1. a-InGaZnO₄ (cooling rate 270 K/ps), metal with a share of the trapped electrons at interstitial H (charge -1; with two electrons trapped on metals): HSE06 on r2SCAN geometries (remark: such values missed their lab check, which had only other elements; a learned potential made the glass; some sites may ionize in a larger cell; some sites aren't minima in HSE06; some sites include a lasting rearrangement of the glass; most sites are probably less stable than at charge +1) mean absolute nuclear quadrupole coupling constant C_Q of indium-115 across 35 sites where that atom is indium 321 MHz, ¹¹⁵In C_Q magnitude (min. of 35 In sites) 114 MHz, maximum magnitude of the ¹¹⁵In quadrupolar coupling constant C_Q over 35 In sites 572 MHz, site-to-site variation in the absolute ¹¹⁵In quadrupole coupling constant C_Q (1σ, 35 indium sites) 89 MHz, ¹¹⁵In C_Q magnitude (mean of the 15 sites with 3 O neighbors) 360 MHz, ¹¹⁵In C_Q magnitude (mean of the 15 sites with 4 O neighbors) 295 MHz